GFN1-xTB (tight binding) run on Sn4Si5Ge [Imm2, #44] finished: energy of mixing from Sn2Si3 and Sn2Ge3 in the Imm2 structure = -43.75 meV/atom